Calculated properties

Electrons as charge carriers in strontium tungsten oxide (P4/nbm, tetragonal) was studied in HSE06+SOC, where its thermopower S with 1e+18 carriers/cm³ at 300 K equals -535 μV K⁻¹, its thermopower S with 1e+19 carriers/cm³ at 300 K equals -339 μV K⁻¹, its thermopower S with 1e+20 carriers/cm³ at 300 K equals -156 μV K⁻¹ and its thermopower S with 1e+21 carriers/cm³ at 300 K equals -49 μV K⁻¹. Electrons in Y3CuGeSe7 (P63) was studied in r²SCAN+SOC, where its thermopower S with 1e+18 carriers/cm³ at 300 K equals -464 μV K⁻¹, its thermopower S with 1e+19 carriers/cm³ at 300 K equals -271 μV K⁻¹, its thermopower S with 1e+20 carriers/cm³ at 300 K equals -111 μV K⁻¹ and its thermopower S with 1e+21 carriers/cm³ at 300 K equals -20 μV K⁻¹. Within HSE06+SOC, electrons in ZnGa2Se2S2 (C2) is found to have a thermopower S with 1e+18 carriers/cm³ at 300 K of -293 μV K⁻¹, a thermopower S with 1e+19 carriers/cm³ at 300 K of -121 μV K⁻¹ and a thermopower S with 1e+20 carriers/cm³ at 300 K of -33 μV K⁻¹. Within HSE06+SOC, electrons as charge carriers in calcium carbodiimide (R-3m, rhombohedral) is found to have a thermopower S with 1e+18 carriers/cm³ at 300 K of -432 μV K⁻¹, a thermopower S with 1e+19 carriers/cm³ at 300 K of -239 μV K⁻¹, a thermopower S with 1e+20 carriers/cm³ at 300 K of -83 μV K⁻¹ and a thermopower S with 1e+21 carriers/cm³ at 300 K of -35 μV K⁻¹. Within r²SCAN+SOC, mobile holes (h⁺) in IrAsP (P21/c, monoclinic) (remark: The undoped crystal's own electrons and holes change the coefficient by 10 μV/K or more up to 10¹⁸ per cm³ at 900 K, and the second set's often at heavier doping and lower temperature too. Those values hang on the gap, and on giving electrons and holes the same relaxation time. r2SCAN usually makes a gap too narrow. HSE06 gives these bands a gap of 1.30 eV) is found to have a thermopower S with 1e+18 carriers/cm³ at 300 K of 448 μV K⁻¹, a thermopower S with 1e+19 carriers/cm³ at 300 K of 257 μV K⁻¹, a thermopower S with 1e+20 carriers/cm³ at 300 K of 114 μV K⁻¹ and a thermopower S with 1e+21 carriers/cm³ at 300 K of 57 μV K⁻¹. Within HSE06+SOC, electrons as charge carriers in cadmium hydroxide chloride (P63mc, hexagonal) is found to have a thermopower S with 1e+18 carriers/cm³ at 300 K of -350 μV K⁻¹, a thermopower S with 1e+19 carriers/cm³ at 300 K of -166 μV K⁻¹ and a thermopower S with 1e+20 carriers/cm³ at 300 K of -45 μV K⁻¹. Electrons in La6Ge3S14 (P3) was studied in r²SCAN+SOC, where its thermopower S with 1e+18 carriers/cm³ at 300 K equals -538 μV K⁻¹, its thermopower S with 1e+19 carriers/cm³ at 300 K equals -341 μV K⁻¹, its thermopower S with 1e+20 carriers/cm³ at 300 K equals -158 μV K⁻¹ and its thermopower S with 1e+21 carriers/cm³ at 300 K equals -52 μV K⁻¹. Holes in Li2O (Pnma) was studied in r²SCAN+SOC, where its thermopower S with 1e+18 carriers/cm³ at 300 K equals 676 μV K⁻¹, its thermopower S with 1e+19 carriers/cm³ at 300 K equals 479 μV K⁻¹, its thermopower S with 1e+20 carriers/cm³ at 300 K equals 291 μV K⁻¹ and its thermopower S with 1e+21 carriers/cm³ at 300 K equals 133 μV K⁻¹. Within HSE06+SOC, mobile holes (h⁺) in TaBa2O3N (Cmcm, orthorhombic) is found to have a thermopower S with 1e+18 carriers/cm³ at 300 K of 527 μV K⁻¹, a thermopower S with 1e+19 carriers/cm³ at 300 K of 329 μV K⁻¹, a thermopower S with 1e+20 carriers/cm³ at 300 K of 135 μV K⁻¹ and a thermopower S with 1e+21 carriers/cm³ at 300 K of 20 μV K⁻¹. Mobile holes (h⁺) in CaBaAs2 (P-62m, hexagonal) was studied in r²SCAN+SOC (remark: The undoped crystal's own electrons and holes change the coefficient by 10 μV/K or more up to 10¹⁹ per cm³ at 300 K, up to 10²⁰ at 600 K and up to 10²⁰ at 900 K, and the second set's often at heavier doping and lower temperature too. Those values, of which some even have their sign reversed, hang on the gap, and on giving electrons and holes the same relaxation time. r2SCAN usually makes a gap too narrow. HSE06 gives these bands a gap of 0.46 eV), where its thermopower S with 1e+18 carriers/cm³ at 300 K equals -12 μV K⁻¹, its thermopower S with 1e+19 carriers/cm³ at 300 K equals 237 μV K⁻¹, its thermopower S with 1e+20 carriers/cm³ at 300 K equals 98 μV K⁻¹ and its thermopower S with 1e+21 carriers/cm³ at 300 K equals 45 μV K⁻¹. Within HSE06+SOC, electrons as charge carriers in Pb2Se5 (P1, triclinic) is found to have a thermopower S with 1e+18 carriers/cm³ at 300 K of -497 μV K⁻¹, a thermopower S with 1e+19 carriers/cm³ at 300 K of -305 μV K⁻¹, a thermopower S with 1e+20 carriers/cm³ at 300 K of -145 μV K⁻¹ and a thermopower S with 1e+21 carriers/cm³ at 300 K of -29 μV K⁻¹. Electrons as charge carriers in CrYO4F (C2/m, monoclinic) was studied in HSE06+SOC, where its thermopower S with 1e+18 carriers/cm³ at 300 K equals -576 μV K⁻¹, its thermopower S with 1e+19 carriers/cm³ at 300 K equals -379 μV K⁻¹, its thermopower S with 1e+20 carriers/cm³ at 300 K equals -190 μV K⁻¹ and its thermopower S with 1e+21 carriers/cm³ at 300 K equals -56 μV K⁻¹. Within HSE06+SOC, electrons as charge carriers in UCdPb2O6 (P21/c, monoclinic) (remark: The electrons are so heavy that they may hop rather than move in bands, which the calculation assumes) is found to have a thermopower S with 1e+18 carriers/cm³ at 300 K of -752 μV K⁻¹, a thermopower S with 1e+19 carriers/cm³ at 300 K of -554 μV K⁻¹, a thermopower S with 1e+20 carriers/cm³ at 300 K of -356 μV K⁻¹ and a thermopower S with 1e+21 carriers/cm³ at 300 K of -166 μV K⁻¹. Within HSE06+SOC, electrons in InAl2Sb3 (Cc) is found to have a thermopower S with 1e+18 carriers/cm³ at 300 K of -473 μV K⁻¹, a thermopower S with 1e+19 carriers/cm³ at 300 K of -280 μV K⁻¹, a thermopower S with 1e+20 carriers/cm³ at 300 K of -122 μV K⁻¹ and a thermopower S with 1e+21 carriers/cm³ at 300 K of -48 μV K⁻¹. Within HSE06+SOC, electrons as charge carriers in AlHg2CuSe4 (I-4, tetragonal) is found to have a thermopower S with 1e+18 carriers/cm³ at 300 K of -194 μV K⁻¹ and a thermopower S with 1e+19 carriers/cm³ at 300 K of -62 μV K⁻¹. Mobile holes (h⁺) in tetragonal inverse spinel zinc orthogermanate was studied in r²SCAN+SOC, where its thermopower S with 1e+18 carriers/cm³ at 300 K equals 734 μV K⁻¹, its thermopower S with 1e+19 carriers/cm³ at 300 K equals 536 μV K⁻¹, its thermopower S with 1e+20 carriers/cm³ at 300 K equals 338 μV K⁻¹ and its thermopower S with 1e+21 carriers/cm³ at 300 K equals 147 μV K⁻¹.